GGA-PBEsol gives GeBiF5 (space group C2/c) a bulk modulus of 23 GPa.
r²SCAN+SOC predicts that LaMn₂Ga₂ (space group #139) (remark: not the ground state) has a magnetic moment per atom of 1.48 μ_B/atom.
WC predicts that Cs₂MgGeCl₆ (space group #225) has a V/N of 27.4 A^3/atom.
WC predicts that CoPtNi₂N (space group #123) (remark: not the ground state) has a theoretical bandgap of 0.00 eV.